compound	case	method	remark	¹¹⁵In quadrupole coupling C_Q (eQV_zz/h) [MHz]	η (EFG)
low-density a-InGaZnO4 (ρ = 4.75 g/cm³)	In atom (bonded to 5 O at 2.04 to 2.36 Å), defect-free, melt-quenched sample 1	DFT (r2SCAN)	such values missed their lab check, which had only other elements; a learned potential made the glass	257	0.75